| Compound | Space group | System | Functional | Remark | ²⁷Al isotropic hyperfine coupling constant [MHz] | b(²⁷Al) = (A_∥ − A_iso)/2 [MHz] |
|---|---|---|---|---|---|---|
| wurtzite AlN | P6₃mc, hexagonal | substitutional Sc impurity at the Al site neighboring a substitutional B impurity at the Al site (Sc_Al–B_Al), charge +1, spin 1/2, about Cs symmetry, nucleus: Al with 4 N at 1.87 to 1.93 Å, 1.93 Å from the atom with the most spin | DD-PBE0 on HSE06 geometries | the isotropic part lacks core polarization | -23.4 | 1.13 |
| α-Al₂O₃ | - | Cu interstitial neighboring a substitutional La impurity at the Al site (Cuᵢ–La_Al), charge 0, spin 1/2, about C1 symmetry, nucleus: Al with 5 O at 1.81 to 1.99 Å and 1 Cu at 2.17 Å, 2.17 Å from the atom with the most spin | hybrid DFT (HSE06) | this charge is never the stable one; the isotropic part lacks core polarization | 549 | 25.8 |